Computed values

compound; case; theory; remark; result
nitrogen-containing SiO2 on the ±(0001) surfaces of 4H-SiC; "Si atom (bonded to 3 O at 1.63 to 1.64 Å and 1 Si at 2.56 Å; 1.4 Å from the defect's centre; 4.1 Å into the amorphous SiO2 from the interface at the C face (000-1) of 4H-SiC) at an O vacancy (charge 0; 5.4 Å into the amorphous SiO2 from the interface at the C face (000-1) of 4H-SiC) in a stack"; r²SCAN ΔSCF on HSE06 geometries; "atoms' shifts narrowly missed their lab check; one small model of the interface; the frozen core made Si's shifts 12% too large in test molecules; includes this model's interface dipole"; EB(Si 2p) − ⟨EB⟩(Si 2p inside defect-free 4H-SiC) 1.98 eV
SiO2 on (111) silicon; "Si atom (bonded to 3 O at 1.61 to 1.63 Å and 1 Si at 2.33 Å; 1.2 Å from the defect's centre; 2.3 Å into the amorphous SiO2 from the interface) at an O vacancy (charge 0; 2.5 Å into the amorphous SiO2 from the interface) in a stack"; HSE06 ΔSCF; "atoms' shifts narrowly missed their lab check; one small model of the interface; the frozen core made Si's shifts 12% too large in test molecules; includes this model's interface dipole"; Si 2p binding energy minus its mean over interior atoms of the silicon without the defect 2.70 eV